{"formula": "Mg–Sb pair (neutral atoms, isolated)", "case": "interaction energy as a fraction of the bare internuclear repulsion, lowest state identified", "xc": "scalar-relativistic r2SCAN", "remark": "not checked against measurements", "screening function at an interatomic distance of 1.2 Å": 0.00631, "screening function at an interatomic distance of 1.3 Å": 0.00472, "screening function at an interatomic distance of 1.4 Å": 0.00358, "screening function at an interatomic distance of 1.5 Å": 0.00274, "screening function at an interatomic distance of 1.6 Å": 0.00206, "screening function at an interatomic distance of 1.8 Å": 0.00107}
{"formula": "reaction [CH3][N]1[Si]2[N]([CH3])[C]12[CH3]* → cyclo[C(CH3)N(CH3)SiN(CH3)]* on Ir(111)", "xc": "harmonic transition-state theory on optB88-vdW//rev-vdW-DF2", "remark": "the same calculation in rev-vdW-DF2 missed its lab check on barriers; an earlier saddle may be higher; further bonds break past the saddle", "base-10 logarithm of the forward reaction rate constant in s⁻¹ at 200 °C": -2.0, "base-10 logarithm of the forward reaction rate constant in s⁻¹ at 300 °C": -0.1, "base-10 logarithm of the forward reaction rate constant in s⁻¹ at 400 °C": 1.2, "300 °C reverse rate constant, log10(k/s⁻¹)": 8.0}
{"formula": "(110) surface of silicon with one H atop every top-layer Si atom", "case": "A = 1.25 nm² per surface cell", "xc": "HSE06//r2SCAN+rVV10", "VBM of the upper half of the slab vs. vacuum [eV]": -5.05, "conduction band edge of the slab's upper half on the absolute (vacuum) scale [eV]": -3.40}
{"formula": "gas-phase dissociative ionization e⁻ + GaCl(OMe) → GaCl + OCH3⁺ (rearranged) + 2 e⁻", "xc": "ωB97M-V//ωB97X-D3(BJ)", "remark": "not checked against measurements", "0 K thermochemical limit for the reaction [eV]": 8.52}
{"formula": "Mo(CO)6 on the clean rutile TiO2(110) surface", "case": "molecularly adsorbed at 0.87 per nm²", "xc": "ωB97M-V//r2SCAN+rVV10", "remark": "not checked against measurements; depends on the slab's thickness", "adsorption energy, negative when adsorption is favourable [eV]": -0.94}
{"formula": "tetragonal GeO2", "case": "hafnium dopant on a germanium site (HfGe), direction-averaged, at a neutral defect density of 1e20 cm^-3", "xc": "PBEsol (partly with r2SCAN force constants) + T-matrix and Boltzmann transport", "remark": "the same calculation in r2SCAN missed its lab check", "loss of lattice thermal conductivity (LTC) at room temperature [%]": 27, "thermal resistivity increment ΔW (300 K) [m K/kW]": 8.4}
{"formula": "gas-phase ion-pair formation e⁻ + InEt2(hmds) → InEt(hmds)⁺ + C2H5⁻ + e⁻", "case": "hmds: bis(trimethylsilyl)amido", "xc": "PBE0-D3(BJ)//ωB97X-D3(BJ)", "remark": "not checked against measurements", "0 K thermochemical limit for the reaction [eV]": 8.30}
{"formula": "Cu2O(100) with 5.6 bridging OH per 100 Å² (model for the native oxide on copper)", "case": "(ethylcyclopentadienyl)(pyrrolyl)ruthenium adsorbed, slab cell with a surface area of 1.43 nm²", "xc": "transition-state theory on rev-vdW-DF2//r2SCAN+rVV10", "remark": "not checked against measurements", "Arrhenius E_des for intact molecular desorption at 250 °C [eV]": 0.86, "base-10 logarithm of the rate constant for desorption of the intact molecule in s⁻¹ at 150 °C": 7.7, "base-10 logarithm of the rate constant for desorption of the intact molecule in s⁻¹ at 250 °C": 9.7, "base-10 logarithm of the rate constant for desorption of the intact molecule in s⁻¹ at 350 °C": 11.0, "base-10 logarithm of the rate constant for desorption of the intact molecule in s⁻¹ at 450 °C": 11.9}
{"formula": "the gas-phase reaction H2O + SiF(OSiH3)3 → HF + Si(OH)(OSiH3)3", "case": "second reactant: a molecular model of a fluoride; surface modeled: silica", "xc": "r2SCAN-D4//ωB97X-D3(BJ)", "remark": "not checked against measurements", "singlet TS enthalpy relative to isolated reactants (T = 298 K) [kJ/mol]": 92.5}
{"formula": "La- and F-doped o-ZrO2 (Pca2₁), La on 3.12% of cation sites and F on 1.56% of anion sites", "case": "cell and ions relaxed to zero stress, single Zr31LaO63F SQS cell, single-domain state, 1 along the long axis, 3 along P measured from the fluorite phase", "xc": "DFT-r2SCAN", "remark": "not checked against measurements", "e33 [C m⁻²]": -1.54, "e31 [C m⁻²]": -2.02, "e32 [C m⁻²]": -1.86, "e15 [C m⁻²]": -0.33, "e24 [C m⁻²]": 0.74}
{"formula": "amorphous InGaZnO4 bearing 6.9 OH groups per square nanometer", "case": "Ta atom (bonded to 5 Cl, and to O of the surface) of intact adsorbed TaCl5, surface coverage 0.86 nm⁻²", "xc": "HSE06 ΔSCF on r2SCAN+rVV10 geometries", "remark": "not checked against measurements; one small patch, and a learned potential made the glass; the surface is metastable, as it has a lower form; at best metastable, as a reacted form is lower; a bond of the surface opens; less sure, as electrons probably drifted into a level that the hole pulls down; less sure for a transition metal in a compound", "ΔEB(Ta 4f7/2) relative to Ta bound to 5 Cl in TaCl5(g) [eV]": -2.41}
{"formula": "low quartz (SiO2)", "case": "fluorine-vacancy pair (FO–VSi), lowest-energy structure taken separately for each charge", "xc": "DFT-HSE06", "remark": "not checked against measurements", "Ω_rel for q = +1 with EF at the valence-band maximum [Å^3]": -11.6, "relaxation volume in charge state +1 with the Fermi level at the conduction band minimum [Å^3]": 5.3, "formation energy shift per percent of tensile biaxial (001) strain, q = +1, at EF = EV [meV/%]": 70, "strain derivative of the defect formation energy for uniaxial stress along [100] (tensile strain positive), charge state +1, EF at the VBM, minimum over defect orientations [meV/%]": -38, "formation energy change per unit tensile strain under [100] uniaxial stress, highest value over orientations, q = +1, EF at the valence band maximum [meV/%]": 121}
{"formula": "gas-phase reaction Ru(EtCp)(dmpd) → Ru(EtCp) + dmpd", "case": "dmpd: 2,4-dimethylpentadienyl", "xc": "a collision-limit estimate on CCSD(T)//PBE0-D3(BJ)", "remark": "not checked against measurements", "upper bound on log10(k∞/s⁻¹) at 200 °C": -37.9, "upper bound on log10(k∞/s⁻¹) at 300 °C": -27.5, "upper bound on log10(k∞/s⁻¹) at 400 °C": -20.2}
{"formula": "MoCl4 + AlH3 → MoHCl3 + AlH2Cl (gas-phase ligand exchange)", "xc": "r2SCAN-D4//ωB97X-D3(BJ)", "remark": "not checked against measurements", "298 K reaction enthalpy [kJ/mol]": -53.4}
{"formula": "surface reaction SiF* + H* → HF* + Si* on the Si-terminated NbSi2(10-12) surface", "xc": "optB88-vdW//rev-vdW-DF2", "remark": "the same calculation in rev-vdW-DF2 missed its lab check", "activation barrier with respect to the separately adsorbed reactants [eV]": 2.30}
{"formula": "lithium barium silicide Li2BaSi", "sg": "Pmmn", "case": "after r2SCAN structural relaxation, unit cell with a < c < b", "xc": "LAK", "remark": "its Fermi surface is small, so slight doping could change this greatly", "average Fermi velocity [×10⁵ m/s]": 2.13}
{"formula": "reaction CH3O* → CH3* + O* on Si-terminated ZrSi2(021) (axes c < a < b)", "xc": "r2SCAN+rVV10//rev-vdW-DF2", "remark": "not checked against measurements", "ΔEr (each adsorbed species calculated separately) [eV]": -1.42}
{"formula": "gas-phase dissociative ionization e⁻ + RuCp(SiH3)(CO)2 → RuCp(CO)2⁺ + SiH3 + 2 e⁻", "xc": "B2GP-PLYP-D3(BJ)//ωB97X-D3(BJ)", "remark": "not checked against measurements", "0 K thermochemical limit for the reaction [eV]": 10.24}
{"formula": "amorphous In-Ga-Zn oxide (In:Ga:Zn = 3:1:2)", "case": "O atom (neighbours Zn at 1.91 Å (which has 4 O), In at 2.04 Å (5 O), In at 2.11 Å (5 O)), defect-free, quenched sample 5", "xc": "HSE06 ΔSCF on r2SCAN geometries", "remark": "not checked against measurements; a learned potential made the glass", "O 1s BE shift vs. mean O BE of the defect-free film [eV]": -0.41}
{"formula": "monoclinic ZrO2", "sg": "P21/c", "case": "fluorine-silicon pair (FO–SiZr), lowest-energy structure taken separately for each charge", "xc": "DD-r2SCAN", "remark": "not checked against measurements", "lowest principal elastic dipole moment at charge -1 and EF = Ev (positive sign: defect expands the lattice) [eV]": 5.0, "intermediate principal value of the force dipole tensor (elastic dipole, positive for dilation of the crystal) in the -1 charge state, EF at the valence band top [eV]": 9.8, "maximum principal elastic dipole, charge -1, EF − E_VBM = 0 (positive for expansion) [eV]": 14.7}
{"formula": "freestanding (112)-oriented tetragonal HfO2 (P42/nmc) thin film with a thickness of 5 cation layers", "case": "indices based on a 3.6 × 3.6 × 5.2 Å unit cell, bare surfaces, symmetry preserved", "xc": "r2SCAN+rVV10", "remark": "not checked against measurements; keeps its phase only while its symmetry is held; the k-mesh can miss a band edge", "depth of the bulk conduction band minimum below the mean vacuum level of the two faces [eV]": 1.52}
{"formula": "Ru", "sg": "P63/mmc", "case": "cleavage through a sheet of Ti on Ru sites in the (0001) plane, 3.95 Ti per nm² or 1 per 4 primitive cells of the plane, neutral cell, cut between atomic planes 2.13 Å apart", "xc": "RPBE on rescaled r2SCAN geometries", "remark": "the same calculation in r2SCAN missed its lab check", "change in relaxed ideal work of fracture per Ti atom (energy at the new surface minus that in the bulk, negative if embrittling) [eV]": -0.18, "relative change in relaxed work of separation with respect to the pure crystal [%]": -2.3}
{"formula": "beta-Si3N4", "case": "titanium-vacancy pair (TiSi–VN), charge -2, spin 1/2, on the N site with 3 Si at a mean 1.74 Å, about Cs symmetry, nucleus: Ti with 3 N at 2.00 to 2.02 Å, part of the defect and with the most spin", "xc": "PBEsol on HSE06 geometries", "remark": "transition-metal guests' couplings missed their lab check; much of the isotropic part may be the PAW potential's error; the orbital term is left out, and may be large", "A_iso(⁴⁷Ti) [MHz]": 19.1}
{"formula": "gaseous CO2", "case": "name: carbon dioxide", "xc": "binary-encounter-Bethe (BEB) theory on Hartree-Fock orbitals with an ωB97M-V threshold", "remark": "not checked against measurements", "⟨σ_ion v⟩ for Maxwellian electrons at kT_e = 2 eV [m³/s]": 1.4e-17, "⟨σ_ion v⟩ for Maxwellian electrons at kT_e = 3 eV [m³/s]": 2e-16, "⟨σ_ion v⟩ for Maxwellian electrons at kT_e = 5 eV [m³/s]": 2.1e-15, "⟨σ_ion v⟩ for Maxwellian electrons at kT_e = 10 eV [m³/s]": 1.6e-14}
{"formula": "GaAl7N8", "sg": "Cm", "case": "Sb on Al's site, an ordered alloy, on the 4b site with 4 N neighbours at a mean 1.89 Å", "xc": "DFT-r2SCAN", "Sb–N nearest-neighbour bond length for charge -2 [Å]": 2.16, "displacement of Sb from the lattice site in charge state -2 [Å]": 0.44}
{"formula": "bare Mo(110)", "case": "reaction Mo(NtBu)2(NMe2)2 → Mo(NtBu)2(NMe2)* + NMe2* (Mo(NtBu)2(NMe2)2 = bis(tert-butylimido)bis(dimethylamido)molybdenum) at a full inhibitor layer of ethanol (bound by EtOH → C2H5O* + ½ H2; 5.9 per nm²), less one molecule per cell,, 1.54 nm² cell, gas at 10 Pa", "xc": "transition-state theory on r2SCAN+rVV10", "remark": "not checked against measurements; a lower path may exist; a product has no bond to the surface, and might desorb; from a constrained structure, not a true saddle; the inhibitors move aside, over an unknown barrier; the product can fall back, so it assumes a further step that takes 1 s; the reference layer relaxed to a lower form; with estimated vibrations", "log10 of the site-normalized net reaction rate in s⁻¹ at 150 °C, with competing channels neglected": -24.0, "log10 of the site-normalized net reaction rate in s⁻¹ at 250 °C, with competing channels neglected": -20.9, "log10 of the site-normalized net reaction rate in s⁻¹ at 350 °C, with competing channels neglected": -19.7}
{"formula": "interstitial hydrogen in amorphous gallium zinc oxide (Ga:Zn = 5:1)", "case": "174-atom supercell, sample 6", "xc": "HSE06 + transition-state theory with r2SCAN prefactors", "remark": "a learned potential made the glass; the activation energy is too high, to judge by measurements", "activation energy for defect diffusion (charge +1, 100–400 °C) [eV]": 1.87, "base-10 logarithm of the diffusivity prefactor D0 in cm²/s in the +1 charge state, 100–400 °C": -0.1}
{"formula": "gaseous SnMe2(O2CH)", "case": "name: (formato)dimethyltin", "xc": "ωB97M-V//ωB97X-D3(BJ)", "remark": "not checked against measurements", "electron affinity E(optimized neutral) − E(optimized anion) [eV]": 2.30}
{"formula": "amorphous oxide of In and Zn in the atomic ratio 5:1", "case": "O atom (bonded to 3 In and 1 Zn; 3.64 Å from the defect) at an O vacancy (charge +2; the missing O was bonded to 4 In; nearest metals In at 2.1 Å, In at 2.2 Å, In at 2.3 Å, In at 2.3 Å and In at 3.4 Å)", "xc": "HSE06 on r2SCAN geometries", "remark": "such values missed their lab check; a learned potential made the glass; includes a lasting rearrangement of the glass", "nuclear quadrupole coupling constant C_Q of ¹⁷O [MHz]": -2.43}
{"formula": "HfO2/SiO2 on Si(001) (model 2)", "case": "mean line of the regular Si atoms inside the amorphous SiO2 on the channel's lower face in a stack", "xc": "HSE06 ΔSCF", "remark": "one small model of the interface; includes this model's interface dipole", "Si 2p core-level binding energy referenced to the VBM of silicon and calibrated against one experimental peak [eV]": 102.63}
{"formula": "bare copper(111)", "case": "HfCl4 adsorbed on a full inhibitor layer of 1-octanethiol (bound by OctSH → C8H17S* + ½ H2; 6.1 per nm²), 1.48 nm² surface unit cell, gas-phase pressure of 10 Pa", "xc": "transition-state theory on optB88-vdW//r2SCAN+rVV10", "remark": "not checked against measurements; with estimated vibrations", "log10 of the equilibrium fractional coverage by the intact molecule at 250 °C, ignoring reactions": -9.1}
{"formula": "rutile TiO2 supercell (8 formula units) containing 1 oxygen vacancy and 2 Al substituting for Ti", "case": "lowest-energy ordering sampled, (110) thin film, 50% of the misfit with IrO2 accommodated elastically, Cm structure, undistorted rutile axes labeled so that a ≤ b", "xc": "DFT (LDA)", "remark": "the same calculation in r2SCAN+rVV10 missed its lab check; r2SCAN+rVV10 missed a lab check of how strain shifts anatase's soft mode; undoped rutile TiO2 comes out much too soft", "soft-mode frequency (E ∥ a) [cm^-1]": 259, "ω_soft (E ∥ b) [cm^-1]": 259, "soft-mode frequency along the c axis [cm^-1]": 119, "ratio of the soft-mode dielectric strength to the ionic permittivity along a": 0.21, "soft-mode fraction of the ionic dielectric constant along b": 0.21, "soft-mode share of the c-axis lattice permittivity": 0.71}